Calculated properties

crystal & symmetry & case & theory & remark & result \\
\hline
hexagonal close-packed Ru(0001) with one S adsorbate per cell & - & 101 Å² surface cell & LAK + Boltzmann transport & the same calculation in r2SCAN missed its lab check & non-specularity 1 − p of electron scattering (0 if specular) 0.379; Δρ·d per surface, thick-film limit 2.72 μΩ cm nm; defect cross-section for diffuse scattering 34.8 Å²; ρt (defective) − ρt (clean), scaled to an areal defect density of 1 nm⁻² 2.50 μΩ cm nm \\
stack of α-In2Se3-type Ga2Se3 (fourfold side up), α-In2Se3-type Ga2Se3 (fourfold side up) and α-In2Se3-type Ga2Se3 (fourfold side down) (bottom to top) in AcBbA BaCcB CaAbC stacking & - & sites lettered from the bottom, anions in capitals & rev-vdW-DF2 & not checked against measurements; rough, as the gap is nearly or fully closed & Δz between the facing atomic planes of layers 1 and 2 (bottom layer = 1) 3.212 angstrom; Δz between the facing atomic planes of layers 2 and 3 (bottom layer = 1) 3.211 angstrom \\
Al-Ta compound Al$_3$Ta & I4/mmm, no. 139 & Va$_{Ta}$ center, D022 structure & PBEsol + dilute-defect thermodynamics with r²SCAN vibrations & the same calculation in r2SCAN missed its lab check on diffusion in compounds & lg c$_d$ at thermal equilibrium, 400 °C, stoichiometric material, c$_d$ per lattice site -9.1; lg c$_d$ at thermal equilibrium, 400 °C, +0.2 at.% Al off stoichiometry, c$_d$ per lattice site -2.6; lg c$_d$ at thermal equilibrium, 400 °C, +0.2 at.% Ta off stoichiometry, c$_d$ per lattice site -14.1 \\
bare C54-phase TiSi$_2$(001) & - & surface Ti atom (bonded to 8 Si, and to F of the adsorbate; 0.1 Å above the adsorbate-free surface's top heavy atom; one of 3 alike) beside reacted SF6 (split into F3S (on Si) and 3 × F (on Ti)), coverage 0.64 per nm² & PBEsol ΔSCF on r²SCAN+rVV10 geometries & its lab check passed, but had no case like this; the thin slab distorts; the surface is metastable, as it has a lower form; its calibration, in a metal, may not carry over; other products may be lower & titanium 2p3/2 electron binding energy below the Fermi level after calibration against a single experimental peak 454.40 eV \\
gas-phase reaction MoCl4(NMe2) → MoCl3(NMe2) + Cl & - & - & ωB97M(2)//PBE0-D3(BJ) & - & BDE_298 234.9 kJ/mol \\
polar orthorhombic (Pca21) HfO2 with Al on 6.25% of the cation sites and Ta on 6.25% of the cation sites & - & stress-free, one quasi-random Hf28Al2Ta2O64 cell, uniform polarization reversal with oxygen crossing the cation planes, through Pbcm & r²SCAN+rVV10 & not checked against measurements & activation barrier for ferroelectric switching 157.9 meV per formula unit; ΔE between final and initial polarization states, E$_{final}$ − E$_{initial}$, with dopants kept on their original sites 2.6 meV per formula unit; c-axis spontaneous polarization, half the polarization change on switching 74.1 μC/cm2 \\
TaNCl$_4$ on N-terminated ε-TaN(10$\bar{1}$1) & - & - & r²SCAN+rVV10//rev-vdW-DF2 & the same calculation in rev-vdW-DF2 missed its lab check; some starts fell apart, so it may be short-lived & reaction energy to form it from solid tantalum and gaseous HCl, NH$_3$ and H$_2$ -7.64 eV \\
(0001)-oriented graphite & - & one impact of a neutral 14 eV Ar atom, incident at 60° from the normal, on a line that passes 1.79 Å from C at the top and 1.37 Å from C at the top, slab at 0 K & RPBE molecular dynamics & not checked against measurements; the slab relaxed to another structure in this functional; one trajectory, not a mean & final kinetic energy of the scattered Ar atom 9.64 eV; E$_{out}$/E$_{in}$ for reflected Ar 68.8 % \\